Computed values

Formula	Symmetry	System	Method	Remark	Result
YTiSi2O7	C2	neutral Ti interstitial, 33-atom cell	r2SCAN0	doubtful: the run may have ended in a false, metastable or unconverged electronic or spin state	theoretical widest gap near the Fermi level 2.047 eV; theoretical gap between filled and empty levels 0.943 eV; largest spin moment on one atom 1.395 μB
MgSeO4 (magnesium selenate)	I-4	N-for-O substitution, on 1 of 16 sublattice sites	TPSS	-	net spin moment of the cell 1 μB; largest spin moment on one atom 0.577 μB
Ge5Si	P2_1	-	DFT (r2SCAN)	-	lattice constant a 3.966 Å; lattice constant b 6.549 Å; lattice constant c 10.48 Å
Ba4Ti4P7N	I-42m	-	DFT (LDA)	doubtful: it includes the strain energy of another functional's geometry	energy of mixing from BaTiN2 and BaTiP2 in the P4/nmm structure 38.90 meV/atom
FeSb2 (iron diantimonide)	Pnnm	(010)-oriented surface, 6.4 Å thick layer	r2SCAN+rVV10	doubtful: it includes the strain energy of another functional's geometry	surface energy 0.99 J/m2
Sn5Ge3Si4	Pm	neutral Sn monovacancy (site 2 of 5), 24-atom cell, chemical potentials of the pure elements	hybrid DFT (HSE06)	doubtful: it includes the strain energy of another functional's geometry	defect formation energy 2.14 eV
Pd5SnTe2	I4/mmm	2D sheet, 2L	r2SCAN+D3(BJ)	-	cleavage energy 0.68 J/m2
FeCoNi3	I4mm	(110) surface, 5.2 Å film	DFT (r2SCAN)	-	work function 4.67 eV